DFT results

At the HSE06 on r²SCAN geometries level, an In atom (bonded to 5 O; 2.74 Å from the defect) at an O vacancy (charge 0; the missing O was bonded to 2 In and 1 Ga; nearest metals In at 1.5 Å, Ga at 1.7 Å, Zn at 2.5 Å, In at 2.7 Å and Ga at 3.0 Å) in InGaZnO4 (amorphous, low density, 4.75 g/cm³) (remark: such values missed their lab check, which had only other elements; a learned potential made the glass; includes a lasting rearrangement of the glass) shows a C_Q(¹¹⁵In) of 408 MHz.
According to rev-vdW-DF2, H2 adsorbed on Si-terminated IrSi(011) (axes b < a < c) carrying 7.6 preadsorbed Si per nm² (supercell area of 1.57 nm²) has a H-H bond length of the adsorbed species of 0.75 Å.
According to HSE06 on r²SCAN geometries, Ge_Al substitutional defect at a 30° Shockley partial with Al core in AlSb in F-43m, cubic (Burgers vector 1/6⟨112⟩, line along ⟨110⟩, glide plane (111), core structure: glide set, with its core atoms paired along the line, one defect per 17.5 Å of line) (remark: not checked against measurements) has an equilibrium charge state q at the dislocation core for E_F = E_VBM + E_g/2 of 1 e, a ground-state charge of the defect in bulk material away from the dislocation, E_F at the middle of the band gap of 1 e, a (+1/0) transition level above the bulk valence band maximum for the defect in bulk material of 1.18 eV and a (0/-1) transition level above the bulk valence band maximum for the defect in bulk material of 1.50 eV.
According to PBEsol on r²SCAN geometries, ruthenium-site yttrium in RuTi in Pm-3m, cubic (element-rich limits at μ_i = μ_i(pure element) or where a vacancy formation energy reaches zero, other compounds neglected) (remark: not checked against measurements; may not be converged with the cell's size) has a solution energy of Y under Ru-rich conditions, relative to bulk Y of 4.20 eV and a solution energy of Y under Ti-rich conditions, relative to bulk Y of 2.69 eV.
At the r2SCAN level, Na and B co-doped wurtzite ZnO (16.7% and 16.7% of cation sites, respectively) (zero pressure, one Zn32Na8B8O48 SQS, single-domain state) (remark: the same calculation in r2SCAN+rVV10 missed its lab check) shows a piezoelectric charge constant d33 of 13.9 pm/V, a piezoelectric charge constant d31 of -5.7 pm/V, a piezoelectric charge constant d15 of -11.3 pm/V and a film piezoelectric modulus d33,f under substrate clamping, along c of 8.41 pm/V.
According to r²SCAN+rVV10, a short-circuited capacitor of monoclinic P21/c HfO2 (001) between Ta-terminated TaN(111) electrodes (8 cation planes thick, clamped to the polar phase's lattice, twofold axis a along the polar phase's long axis, rock-salt TaN strained to fit the film, abrupt single-domain model) (remark: the same calculation in HSE06 missed its lab check) has a two-interface average electron barrier Φ_e of 0.68 eV and a two-interface average hole barrier Φ_h of 3.94 eV.
According to HSE06 on r²SCAN geometries, beryllium on the silicon sublattice at the Si-core Lomer dislocation in SiC in F-43m, cubic (Burgers vector 1/2⟨110⟩, line along ⟨110⟩, glide plane (001), core structure: 5/7 ring, one defect per 12.3 Å of line) (remark: the same calculation in r2SCAN missed its lab check in Si; may be much too strong, as the cell's other dislocations add to the shear; the crystal between the cell's cores is strongly sheared) has an E_b to the dislocation (E_b > 0 attractive), E_F at midgap, q_core = 0, q_bulk = -1 of 1.63 eV, a dislocation binding energy of the defect with charge 0, positive if attractive of 2.50 eV, a dislocation binding energy of the defect with charge -1, positive if attractive of 1.49 eV and a dislocation binding energy of the defect with charge -2, positive if attractive of 0.86 eV.
According to r²SCAN+rVV10, a substrate-free film of 6 cation layers cut parallel to (001) from crystalline GeO2 of the α-PbO2 structure type (Pbcn) (indexing cell 4.3 × 5.3 × 4.8 Å, surface cell 2×1, H2O coverage per face: 2 per 46 Å²) (remark: the same calculation in HSE06 missed its lab check; sensitive to the arrangement of H; the k-mesh can miss a band edge) has an IP (bulk VBM, average of both sides) of 7.62 eV.
According to r²SCAN+rVV10//rev-vdW-DF2, AlH(CH3)2* → AlH(CH3)* + CH3* on Al-terminated Al3Ta(110) with 8.6 CH3O nm⁻² preadsorbed (supercell area of 1.4 nm²) (remark: the same calculation in rev-vdW-DF2 missed its lab check on clean surfaces' barriers; the surface itself rearranges; the layer rearranges into a higher form than its reference, and a lower one may exist; an adsorbed state may be short-lived; the layer has a lower arrangement that the search missed; only an estimate, as no saddle converged) has an activation energy from the adsorbed reactant of 0.91 eV.
According to transition-state theory on r²SCAN+rVV10, a lone Ni adatom on 3% biaxially compressed Mo(110) (remark: not checked against measurements) has a jump rate per path along the easiest diffusion direction at 25 °C of 97000 s⁻¹, a jump rate per path along the easiest diffusion direction at 100 °C of 2.8e+06 s⁻¹, a jump rate per path along the easiest diffusion direction at 250 °C of 1.3e+08 s⁻¹ and a jump rate per path along the easiest diffusion direction at 400 °C of 1.1e+09 s⁻¹.
At the r²SCAN molecular dynamics level, one impact of a neutral 50 eV Xe atom on fluorinated m-HfO2(-111) (18.3 F/nm²) (normal incidence, aim point 0.1 Å from the highest-lying Hf, line–atom distances 0.54 Å (F, 1.8 Å above top) and 0.10 Å (Hf, at top), 0 K slab, depth = distance below the highest host atom, negative when above) (remark: one trajectory, not a mean) shows a total kinetic energy of the slab atoms after 1.3 fs of 0.00 eV, a total kinetic energy of the slab atoms after 8.9 fs of 0.00 eV, a total kinetic energy of the slab atoms after 16.5 fs of 0.04 eV, a total kinetic energy of the slab atoms after 24.3 fs of 1.34 eV, a total kinetic energy of the slab atoms after 33.9 fs of 12.57 eV and a total kinetic energy of the slab atoms after 44.3 fs of 12.75 eV.
At the one-shot HSE06 on r²SCAN+rVV10 orbitals and geometries level, a free-standing (101) slab of tetragonal (P42/nmc) ZrO2 with 6 cation layers (1 Al replacing Zr plus 1 F replacing O per 45 Å² cell, dopants in the surface cation layer, no adsorbates, indices w.r.t. the 3.6 × 3.6 × 5.2 Å cell) (remark: not checked against measurements) shows a ΔE_sol per Al dopant, α-Al2O3 + HF → m-ZrO2 + H2O of -0.840 eV per Al.
According to r²SCAN + T-matrix and Boltzmann transport, the fluorine interstitial in alpha-Ga2O3 (charge state -1, free-carrier scattering neglected, directionally averaged) (remark: this method missed its lab check on dopants that give free carriers; the defect's scattering is probably a little low) has a lattice thermal conductivity (LTC) with 1 × 10^17 defects/cm^3 at T = 300 K of 16.3 W/(m·K), a lattice thermal conductivity at 300 K for a defect concentration of 1 × 10¹⁸ cm⁻³ of 16.3 W/(m·K), a phonon thermal conductivity at 300 K and a defect density of 1 × 10¹⁹ cm⁻³ of 16.2 W/(m·K), a κ_ph (T = 300 K, N_def = 1 × 10²⁰ cm⁻³) of 15.2 W/(m·K) and a lattice part of the thermal conductivity at 300 K with 1 × 10²¹ defects per cm³ of 10.8 W/(m·K).
At the HSE06 on r²SCAN geometries level, an O atom (bonded to 2 In and 2 Zn; 3.92 Å from the defect) at an O vacancy with one H 3.8 Å away (charge -1; as H on metal; the missing O was bonded to 1 In, 1 Ga and 2 Zn; the metals nearest to the vacant site are Zn at 1.6 Å, In at 1.6 Å, Zn at 2.1 Å, Zn at 2.4 Å and Ga at 2.9 Å) in amorphous In-Ga-Zn oxide (In:Ga:Zn = 1:1:4) (remark: such values missed their lab check; a learned potential made the glass; it may ionize in a larger cell; metals trap two of the electrons, and in HSE06 such forms are almost never as stable as charge +1) shows a nuclear quadrupole coupling constant C_Q of ¹⁷O of -4.29 MHz.
At the rev-vdW-DF2 level, the dissociation of adsorbed CH3CH2CH3 into adsorbed CH3CHCH3 and H on W(110) (remark: this method missed its lab check) shows an activation energy from the adsorbed reactant of 0.61 eV and an E_TS relative to the gas-phase reactant of 0.23 eV.
According to RPBE//rev-vdW-DF2, Rh(acac)(CO)2 adsorbed on Rh(111) precovered with 11.4 Al per nm² (1.57 nm² cell, acac: acetylacetonate) (remark: the same calculation in rev-vdW-DF2 missed its lab check on clean surfaces; the surface itself rearranges; a bond is so stretched that an adsorbate may be little more than its pieces; it may split as it lands; the layer has a lower arrangement that the search missed; the search may have missed a lower arrangement of the layer) has a surface binding energy of the adsorbate, E_b (negative if bound) of -2.33 eV.
According to HSE06-D3(BJ)//r²SCAN+rVV10, the etch step (*Ge)(*GeH)2Ge(OH) + H2O(g) → (*GeH)2Ge(OH)2 + *GeH (H2O breaking the Ge-Ge back bond) on Ge(110) surface with each topmost Ge atom bonded to one H atom (cell area 1.36 nm²) (remark: its k-points omit Γ, so the gap may be too wide; the saddle covers only part of the step) has a theoretical E_gap (thin slab, incl. surface states, TS) of 2.30 eV.
According to ωB97M-V/SMD//B3LYP-D4, TS2 of the water-mediated Si-Si bond cleavage in aqueous solution for the silicon model cluster Si(SiH3)(OH)2-SiH3 (4 further explicit waters, in pure water, direct path with no adduct; at this point: H transfer) has an IAO partial charge of the central Si of 1.54 e and a net atomic charge of the leaving Si from IAO population analysis of -0.11 e.
According to r2SCAN, a Si DB (back bonds: 2 Si, 1 O) + S near the HfO2/Si(001) interface (0.5 Å into the silicon from its upper (001) interface with HfO2 (interface 1)) (remark: one site in one model; a lower structure may be missing; the passivant also bonds to other atoms; the defect moves or rebonds away from this site; the same calculation in HSE06 missed its lab check) has a thermodynamic charge-state transition energy (+1/-1) from the top of the silicon valence band of 0.04 eV.
At the ωB97X-D3(BJ) level, the vapor-phase oxidative addition (OA) step RuCl2(CO)2 + CH4 → RuH(CH3)Cl2(CO)2 shows a Ru partial charge in the first reactant (Hirshfeld scheme) of 0.47 e, a R_C–H (reacting bond in reactant 2) of 1.10 Å, a Mayer bond order (MBO) of the reactive C–H bond in the second reactant of 1.00 and a Hirshfeld charge on C in the second reactant of -0.17 e.
At the LC-ωPBE-D3(BJ)/SMD//B3LYP-D4 level, the aqueous cleavage of the Si-Ge bond of SiH2(GeH3)-GeH3 (a cluster model of SiGe) by F⁻ (2 further explicit waters, etchant at 1 mol/L, associative path) (remark: this method missed its lab check) shows a ΔG_PC relative to isolated reactants (T = 25 °C) of -15.8 kJ mol⁻¹.
At the r²SCAN+rVV10 level, an unsupported (010) nanosheet of 10 cation layers taken from the θ polymorph of Al2O3 (C2/m) (reference cell for hkl: 11.8 × 2.9 × 5.6 Å, adsorbate loading per face: 3 HF per 64 Å²) (remark: not checked against measurements) shows a tensile surface stress along the 5.61 Å in-plane lattice vector (compression negative) of -1.11 N/m, a surface stress σ_s perpendicular to the 5.61 Å cell vector (negative if compressive) of -0.17 N/m and an absolute off-diagonal component of the surface stress tensor, with one axis along the 5.61 Å cell edge of 0.40 N/m.
At the LDA on r²SCAN+rVV10 geometries level, N in place of O at the 180° domain wall on (010) in polar orthorhombic (Pca21) Hf0.5Zr0.5O2 (with the tetragonal pattern kept and the polar layers in register, cations ordered in planes that alternate along c, charge -1, defect at (0.25, 0.25, 0.25) of the non-polar parent's cell, 4-fold O site, one defect per 53 Å² of wall, wall moving with oxygen staying in its cation tetrahedron) (remark: not checked against measurements; uncorrected for its images' field, which can attract the wall; may be far too low, as this method favours a form midway through the step) shows an energy barrier for the DW to step through the point defect, easy direction of motion of 0.080 eV and an energy barrier for the domain wall to step through the defect in the harder direction of 0.300 eV.
According to HSE06 on r²SCAN geometries, an O atom (bonded to 1 In and 2 Ga; to 2 In and 1 Ga without the defect; 3.91 Å from the defect) at interstitial H (charge -1; as a hydroxyl; nearest metals Ga at 2.3 Å, In at 2.5 Å, In at 2.5 Å, In at 2.8 Å and Ga at 3.1 Å) in indium gallium oxide (amorphous, 1 In per 2 Ga) (remark: such values missed their lab check; a learned potential made the glass; metals trap two of the electrons, and in HSE06 such forms are almost never as stable as charge +1; includes a lasting rearrangement of the glass) has a nuclear quadrupole coupling constant C_Q of ¹⁷O of 4.21 MHz.
According to r2SCAN, a Ga atom (bonded to 4 O; 3.28 Å from the defect) at an O vacancy holding one H (charge +1; as H on metal; the missing O was bonded to 2 Ga and 1 Zn; nearest metals Zn at 1.7 Å, Ga at 1.8 Å, Ga at 3.1 Å, Ga at 3.3 Å and Ga at 3.3 Å) in gallium zinc oxide (amorphous, 2 Ga per 1 Zn) (remark: not checked against measurements; a learned potential made the glass; without the cell's charged background, about 0.2 eV higher per unit of positive charge; with the core hole its sign may differ) has a Ga 1s binding energy shift in the initial-state approximation, relative to the Ga mean in the pristine film of -0.36 eV and an initial-state Ga 1s core-level binding energy shift relative to the same atom in the defect-free structure of 0.07 eV.
At the HSE06 at r²SCAN's lattice level, an oxygen interstitial complexed with an oxygen interstitial in hexagonal La2O3 (charge -2, at a 6-fold site of O, C1 symmetry, local vibrational mode: the 2nd highest of 6, mostly of atoms other than the defect's O and O) (remark: its lab check passed, but had no case like this) shows a harmonic vibrational frequency (70-site supercell, single k-point) of 600 cm-1.
At the ωB97X-D3(BJ) level, the gas-phase reaction MoO2Br2 + Si(NH2)(OSiH3)3 → MoO2(NH2)Br + SiBr(OSiH3)3 (second reactant: a molecular model of an amino group on oxide; surface modeled: silicon oxynitride) shows a reaction entropy ΔS_r (298 K, 1 bar) of -3.0 J/(mol K).
According to transition-state theory with Eckart tunneling on PBE0-D3(BJ)//ωB97X-D3(BJ), the gas-phase ligand exchange Ni(EtCp)2 + AlCl3 → Ni(EtCp)Cl + Al(EtCp)Cl2 (remark: not checked against measurements; overstated, as the saddle lies below the reactants) has a log10 of the bimolecular rate constant in cm³/(molecule·s) at 100 °C (high-pressure limit) of -14.3, a log10 of the bimolecular rate constant in cm³/(molecule·s) at 200 °C (high-pressure limit) of -13.0, a log10 of the bimolecular rate constant in cm³/(molecule·s) at 300 °C (high-pressure limit) of -12.6 and a log10 of the bimolecular rate constant in cm³/(molecule·s) at 400 °C (high-pressure limit) of -13.0.
At the HSE06 level, a P vacancy near the interface of pseudomorphic In0.5Ga0.5As on InP(001) (2.3 Å into the InP from interface 1, at a site bonded to 4 In) (remark: one site in one model) shows a total spin magnetisation in charge state 0 of 1 Bohr magnetons, a smallest In-In interatomic distance across the vacant site (charge state 0) of 3.20 Å and a highest Hirshfeld atomic spin density, on In, q = 0 of 0.28 Bohr magnetons.
According to RPBE ΔSCF on r²SCAN+rVV10 geometries, a C atom (bonded to H and 2 C, and to Al and Ru of the surface; one of 2 alike) of intact adsorbed (benzene)(1,3-cyclohexadiene)ruthenium on bare, unpassivated (110) RuAl (1.00 nm⁻² coverage) (remark: its lab check passed, but had no case like this; partly dissociated, with a bond stretched by over 18%; at best metastable, as a reacted form is lower) has a C 1s binding energy (referenced to the Fermi level, calibrated to one measured line) of 284.54 eV.
According to PBEsol ΔSCF on r²SCAN+rVV10 geometries, an O atom (in C4H12NO3Si; bonded to 2 O; accepting an H bond from O) of the adsorbed product of the step O-SiH2(NEt2)* + O3 → O-SiH2(NEtCHMe-OOOH)* (earlier: SiH2(NEt2)2 binds at O-H and loses NEt2 as HNEt2) on α-cristobalite SiO2(101) with 4.9 single silanols per nm² (coverage 0.61 per nm²) (remark: its lab check passed, but had no case like this; the product may have lower forms; less sure, as electrons probably drifted into a level that the hole pulls down) has an E_B(O 1s) (adsorbate-free surface E_vac = 0, calibrated to one experimental line) of 540.65 eV and a XPS chemical shift of O 1s from the substrate component of 2.71 eV.
According to rev-vdW-DF2, the reaction TaH3Cp2(g) + 4 SiH3Cl(g) → TaSi2(s) + 2 CpH(g) + 2 SiH2Cl2(g) + 9/2 H2(g) (remark: this method missed its lab check, putting depositions too far uphill) has a reaction energy (electronic) of -0.83 eV, a Gibbs free energy change at 200 °C for gaseous reactants and products each at 1 bar of -2.89 eV, a Gibbs free energy change at 300 °C for gaseous reactants and products each at 1 bar of -3.30 eV and a Gibbs free energy change at 400 °C for gaseous reactants and products each at 1 bar of -3.72 eV.